Computed values

compound & method & Ga-H distance (new bond, first product) [Å] & Mayer bond order of the new Ga-H bond in the first product & q$_{Hirshfeld}$(Ga) in product 1 [e] & interatomic distance R(Ge-F) of the newly created bond in the second product [Å] & Mayer bond index for the Ge-F bond formed in the second product & Hirshfeld partial charge q(Ge) in the second product [e] \\
\hline
gas-phase ligand-exchange reaction GaF$_{3}$ + GeH$_{4}$ → GaHF$_{2}$ + GeH$_{3}$F & ωB97X-D3(BJ) & 1.54 & 0.97 & 0.68 & 1.75 & 0.92 & 0.41 \\